Calculated properties

| Formula | Symmetry | Case | Theory | Remark | Result |
|---|---|---|---|---|---|
| baddeleyite-type HfO2 | - | complex of Al replacing Hf and Y replacing Hf, charge -1, spin 1/2, about C1 symmetry, nucleus: Y with 7 O at 2.14 to 2.53 Å, part of the defect, 2.53 Å from the atom with the most spin | r²SCAN on HSE06 geometries | this charge is never the stable one; the isotropic part lacks core polarization | A_iso(⁸⁹Y) -10.5 MHz; axial component b of the ⁸⁹Y hyperfine tensor (where A∥ = a + 2b) -2.33 MHz |
| bare β-Mo2N(001) | - | etch step CCl4(g) → CCl3 (on 2 Mo) + Cl (on 2 Mo), where the CCl3 is held only through its Cl, with no bond from its C to the surface (CCl4 breaking its C-Cl bond), 1.44 nm² cell | r²SCAN+rVV10 | not checked against measurements; a far lower form of the product probably exists; r2SCAN+rVV10's magnetism here may be an artefact; the surface is metastable, as it has a lower form | reaction energy with the separated reactants as the zero of energy -3.26 eV |
| Ru(0001)-(1×1)-H with H in all fcc hollows | - | C atom (in C16H40N4Ta, which has no bond to the surface; bonded to 2 H, N and C; one of 6 alike) of reacted Ta(NtBu)(NEt2)3 (turned into C16H40N4Ta (with H from the slab, with no bond to the surface)), areal coverage of 0.63 per square nanometer | r²SCAN+rVV10 | other products may be lower | shortest C–H bond length 1.09 angstrom; longest C–H bond 1.10 angstrom; internuclear distance of the carbon-nitrogen bond 1.46 angstrom; interatomic distance between bonded C atoms 1.52 angstrom; z coordinate relative to the highest non-hydrogen atom of the slab without adsorbate 6.3 angstrom |
| reaction of Al(CH3CH(CH2)CH3)3Cl* with RuCl3* to give Al(CH3CH(CH2)CH3)2Cl* and Ru(CH3CH(CH2)CH3)Cl3* on the Al/Ru-terminated (110) surface of RuAl | - | - | r²SCAN+rVV10//rev-vdW-DF2 | the same calculation in rev-vdW-DF2 missed its lab check; the slab's lower magnetic state isn't used | E_act vs. separately adsorbed reactants 0.55 eV |
| TiN | Fm-3m | Ir on N's site, rich limits set by the pure elements or spontaneous vacancies, ignoring other compounds | optB86b-vdW on r²SCAN geometries | not checked against measurements | solution energy of Ir under Ti-rich conditions, relative to bulk Ir 4.81 eV; solution energy of Ir under N-rich conditions, relative to bulk Ir 7.32 eV |
| a free-standing (001) film of 4 cation layers cut from tetragonal (P42/nmc) Hf0.5Zr0.5O2 | - | indexed on a 3.6 × 3.6 × 5.2 Å cell, Hf and Zr in alternate planes, in-plane lattice relaxed, with areas as cut, bare | r²SCAN on r²SCAN+rVV10 geometries | not checked against measurements; the film left that phase as it relaxed, and what it became depends on the search | surface excess energy per unit area relative to the parent crystal, averaged over both sides 0.837 J/m2 |
| Cl on O's site in amorphous In-Ga-Zn oxide (In:Ga:Zn = 2:1:2) | - | at an O site originally bonded to Zn at 1.88 Å, Ga at 2.07 Å, In at 2.16 Å, In at 2.34 Å, Fermi level at the conduction band minimum, against ½Cl2 and ½O2 | HISS | a learned potential made the glass; not checked against measurements; one site in one model; includes a lasting rearrangement of the glass | charged-state formation energy (q = +1) 2.09 eV |
| 3C-SiC (space group F-43m) with 1.56% of the Si atoms replaced by B (7.6×10²⁰ cm⁻³) | - | periodic dopants in charge state q = 0, undoped lattice parameters from r2SCAN, w/o SOC | TASK on r²SCAN geometries | the same calculation in HSE06 missed its lab check | theoretical bandgap shift of the undoped host with the same number of holes and a uniform compensating background 0.021 eV; optical effective mass of the undoped host with the same number of holes in a jellium background 0.655 m_e; unscreened plasmon energy of the undoped host at matched hole density in a homogeneous neutralizing background 1.26 eV |
| polar orthorhombic (Pca21) HfO2 with Sc on 12.5% of the cation sites and W on 6.25% of the cation sites | - | stress-free, one quasi-random Hf26Sc4W2O64 cell, single domain, axis 1 the long one and 3 along the polarization as counted from fluorite | HSE06 | not checked against measurements | elastic modulus C11 297 GPa; elastic modulus C22 383 GPa; elastic modulus C33 388 GPa; elastic modulus C23 118 GPa; elastic modulus C13 74 GPa; elastic modulus C12 107 GPa |
| Ga-Zn-O in the amorphous phase (Ga:Zn at. ratio 1:1) | - | hydroxyl's O at interstitial H (charge +1) | r2SCAN | such values missed their lab check; a learned potential made the glass; some sites include a lasting rearrangement of the glass | absolute value of C_Q(¹⁷O), averaged over 32 sites 5.92 MHz; lower end of the range of ¹⁷O C_Q magnitudes across 32 sites 2.72 MHz; max abs(C_Q) of ¹⁷O over 32 sites 7.39 MHz; variability (1 SD) in the magnitude of the ¹⁷O QCC (C_Q) across 32 sites 1.14 MHz; mean magnitude of the nuclear quadrupole coupling constant C_Q of ¹⁷O over the 6 sites bonded to 2 Ga 7.03 MHz; unsigned ¹⁷O QCC (C_Q), avg. of the 12 O(1 Ga, 1 Zn) sites 6.30 MHz |
| Ni(iPr-amd)2* → Ni(CH3CH(CH3)NC(CH3)NC(CH3)CH3)(iPr-amd)* + H* on Al/Ni-terminated NiAl(110) in the presence of 7.3 preadsorbed CH3 per nm² | - | 1.64 nm² cell, iPr-amd: N,N'-diisopropylacetamidinate | harmonic transition-state theory on rev-vdW-DF2 | this method missed its lab check on clean surfaces' barriers; may be too fast, as any rise to the separated fragments isn't counted | log10 of the forward rate coefficient in s⁻¹ at 200 °C -0.1; log10 of the forward rate coefficient in s⁻¹ at 300 °C 2.1; log10 of the forward rate coefficient in s⁻¹ at 400 °C 3.6; common logarithm of the reaction probability per surface collision from the gas phase at 300 °C, layer blocking not included -8.3 |
| alpha-Al2O3 | - | complex of La replacing Al and a vacant O site, μ_tot(q = +1) = 1 μB, μ_tot(q = 0) = 0 μB | HSE06 | such values missed their lab check | emission FWHM at 0 K for electron capture in charge state +1 0.69 eV; photoluminescence linewidth at 0 K for recombination of a valence-band hole with the defect in charge state 0 0.71 eV |
| free-standing (110)-cut membrane of rutile-structured TiO2 (P42/mnm) comprising 6 cationic layers | - | unpassivated slab, 2×1 in-plane supercell, 1 Mg in place of Ti and 1 missing O per 38 Å², dopants in the second cation plane | r²SCAN+rVV10 | not checked against measurements; the k-mesh can miss a band edge | ionization energy of the surface near the dopants 6.83 eV; ionisation potential of the surface furthest from the dopants 7.59 eV; χ (dopant-side surface) 4.69 eV; surface electron affinity on the side of the slab furthest from the dopant atoms 5.45 eV; theoretical E_gap (counting any surface states) 2.14 eV |
| In-Ga-O in the amorphous phase (In:Ga at. ratio 3:1) | - | In atom (with a share of the trapped electrons; neighbours O at 2.11, 2.11, 2.26 and 2.42 Å; nearest metal Ga at 2.74 Å; 1.66 Å from the defect) at an O vacancy with one H 3.6 Å away (charge -1; as H on metal; the missing O was bonded to 3 In and 1 Ga; the metals nearest to the vacant site are Ga at 1.3 Å, In at 1.7 Å, In at 2.6 Å, In at 2.6 Å and In at 3.7 Å) | HSE06 on r²SCAN geometries | such values missed their lab check, which had only other elements; a learned potential made the glass; metals trap two of the electrons, and in HSE06 such forms are almost never as stable as charge +1 | QCC C_Q for In-115 -303 MHz; ηQ 0.61 |
| MgZn7Se8 | F-43m | Pd on Mg's site, an ordered alloy | DD-RSH-CAM | less sure for a partly filled d or f shell | donor level (0/+1) above Ev 0.61 eV; donor level (0/+1) below Ec 2.59 eV; acceptor level (-1/0) above Ev 1.67 eV; acceptor level (-1/0) below Ec 1.53 eV |
| clean, distorted cubic TaN(100) surface | - | surface Ta atom (bonded to 5 N, and to In of the adsorbate; 0.7 Å below the adsorbate-free surface's top heavy atom) beside reacted InCl3 (split into Cl2In (on Ta) and Cl (on Ta)), areal coverage of 0.65 per square nanometer | RPBE ΔSCF on r²SCAN+rVV10 geometries | its lab check passed, but had no case like this; the thin slab distorts; the surface is metastable, as it has a lower form; the slab is probably too thin, so it may be 0.4 eV off; other products may be lower | EB(Ta 4f7/2) − EB(substrate Ta 4f7/2) -0.24 eV |
| bare In0.5Ga0.5As (110) substrate | - | surface Ga atom (bonded to 3 As, and to O of the adsorbate; 0.6 Å below the adsorbate-free surface's top heavy atom) beside intact adsorbed H2O, areal coverage of 0.69 per square nanometer | HSE06 ΔSCF on r²SCAN+rVV10 geometries | its lab check passed, but had no case like this; the alloy is an ordered stand-in; its calibration, in a metal, may not carry over | Ga 2p3/2 core-level binding energy (CLBE, from the surface's pre-adsorption vacuum level, aligned to one measured peak) 1121.99 eV |
| bulk CrF3 | R-3c | etch reaction CrF3(s) + 3 Hhfac(g) → Cr(hfac)3(g) + 3 HF(g) | r²SCAN+rVV10 | - | energy of the overall reaction per atom removed 0.91 eV |
| non-crystalline In–Ga–Zn oxide with [In]:[Ga]:[Zn] = 1:2:1 | - | Ga atom (bonded to 4 O; 2.70 Å from the defect) at an O vacancy holding one H (charge +1; as H on metal; the missing O was bonded to 2 Ga and 1 Zn; nearest metals Ga at 1.6 Å, Zn at 2.6 Å, Ga at 2.7 Å, Ga at 2.9 Å and Ga at 3.1 Å) | r2SCAN | not checked against measurements; a learned potential made the glass; without the cell's charged background, about 0.2 eV higher per unit of positive charge; with the core hole its sign may differ | initial-state Ga 1s core-level binding energy shift relative to the Ga average in the defect-free film 0.44 eV; initial-state Ga 1s core-level binding energy shift relative to the same atom in the defect-free structure 0.44 eV |
| an O vacancy with added H near the interface of Al-doped HfO2/SiO2 on Si(001) | - | 0.5 Å into the amorphous SiO2 from interface 2, the first interface of SiO2 with HfO2 | HISS | one site in one model; one charge is only metastable; includes a wider rearrangement of the stack; the same calculation in HSE06 missed its lab check | Fermi energy relative to the Si VBM at which charge states +1 and 0 are equally stable 2.21 eV |
| clean monoclinic ZrO2(-111) surface | - | I atom (in I3Ti; bonded to Ti, and to Zr of the surface) of reacted TiI4 (split into I3Ti (on O and Zr) and I (on Zr)), areal coverage of 0.75 per square nanometer | r²SCAN ΔSCF on r²SCAN+rVV10 geometries | its lab check passed, but had no case like this; other products may be lower | I 3d5/2 core-level binding energy (CLBE, from the surface's pre-adsorption vacuum level, aligned to one measured peak) 624.55 eV |
| MgZnO2 (Pmc21) with Ce on 6.25% of the Zn sites (1.3×10²¹ cm⁻³) | - | ordered alloy, periodic array of neutral dopants, at the undoped r2SCAN lattice, no spin-orbit coupling | LAK on r²SCAN geometries | not checked against measurements; one dopant per cell can't show mixed charge states | free-electron-to-donor ratio n/ND 1 |
| Zr(NMe2)4 adsorbed on bare GaN(10-10) | - | molecular adsorbate, areal density 0.55 nm⁻² | RPBE-D3//r²SCAN+rVV10 | not checked against measurements; partly dissociated, with a bond stretched by over 18% | electronic adsorption energy ΔE_ads, exothermic negative -4.17 eV |
| a single F adatom on monolayer 1T-HfS2 | - | - | r²SCAN+rVV10 | this method missed its lab check on barriers; may depend on the cell and k-mesh | lowest hopping diffusion barrier 0.839 eV |
| As dangling bond (backed by one As, one Ga and one In) with added S near the interface of Al2O3 on As-terminated In0.5Ga0.5As(001) | - | 0.9 Å beneath the top (001) surface of In0.5Ga0.5As, As-terminated, in contact with Al2O3, interface 1 | HISS | one site in one model; shallow levels aren't counted; a lower structure may be missing; the passivant also bonds to other atoms | charge state with the lowest formation energy at every Fermi level in the In0.5Ga0.5As gap -1 e |
| the aqueous oxidation of the Ge-H bond of Ge(SiH3)3-H (a cluster model of SiGe) by H2O2 with NH3 | - | 3 further explicit waters, etchant at 1 mol/L, its parts already together, one-step oxidation | PBE0-D3(BJ)/SMD//B3LYP-D4 | this method missed its lab check | complexation free energy at 25 °C (reactant complex minus separated reactants) 28.9 kJ mol⁻¹; relative Gibbs energy of the TS referenced to separated reactants (Ge-O forms, H-O forms, Ge-H breaks, O-O breaks, H transfers, 25 °C) 122.9 kJ mol⁻¹; ΔG(separated reactants → product complex) at 25 °C -320.3 kJ mol⁻¹ |
| a shorted capacitor of tetragonal (P4mm) PbTiO3 (001) between Ni-ended NiAl(001) electrodes | - | 16 cation planes thick, ending in TiO2 below and PbO above, CsCl-type NiAl strained to fit the film, abrupt single-domain model | r²SCAN+rVV10 | not checked against measurements | energy per unit area for upward polarization relative to downward -0.60 J/m2 |
| gaseous Ir(CH3O)3F3 | - | - | PBE0-D3(BJ)//ωB97X-D3(BJ) | the doublet is spin-contaminated, so the true gap may be twice this; strong spin-orbit coupling is left out | energy of the S = 1/2 state relative to the S = 3/2 state 17.5 kJ mol⁻¹ |
| gaseous Fe(CO)3(NH3) | - | name: amminetricarbonyliron | binary-encounter-Bethe (BEB) theory on G0W0 levels//ωB97X-D3(BJ) | not checked against measurements | total electron ionization cross section at 50 eV 15.5 Å²; total electron ionization cross section at 70 eV 17.1 Å²; total electron ionization cross section at 100 eV 17.5 Å²; total electron ionization cross section at 200 eV 15.2 Å²; total electron ionization cross section at 500 eV 9.68 Å²; total electron ionization cross section at 1000 eV 6.08 Å² |
| HfC | Fm-3m | dissolved Pd, rich limits from the elemental reference phases or the onset of spontaneous vacancy formation, neglecting secondary compound phases | PBEsol on r²SCAN geometries | the same calculation in r2SCAN missed its lab check; this route is in doubt | activation energy for Hf-vacancy-mediated diffusion at equilibrium under Hf-rich conditions, referenced to the most stable site 13.16 eV; activation energy for Hf-vacancy-mediated diffusion at equilibrium under C-rich conditions, referenced to the most stable site 10.13 eV |
| bare AlN (10-10) substrate | - | adsorbed RuCp2 (with a ligand detached from its metal), areal coverage of 1.08 per square nanometer | r²SCAN on r²SCAN+rVV10 geometries | partly dissociated, with a bond stretched by over 18% | vacuum-level shift upon adsorption (vs. the adsorbate-free surface) -1.15 eV |
| Ga-Zn-O in the amorphous phase (Ga:Zn at. ratio 1:5) | - | Ga atom (bonded to 4 O; 2.80 Å from the defect) at an O vacancy holding two H (charge 0; as two H on metals; the missing O was bonded to 1 Ga and 3 Zn; nearest metals Ga at 1.6 Å, Zn at 2.1 Å, Zn at 2.2 Å, Zn at 3.0 Å and Zn at 3.5 Å) | LAK on r²SCAN geometries | such values missed their lab check; a learned potential made the glass; includes a lasting rearrangement of the glass | NQCC C_Q for Ga-71 -18.1 MHz |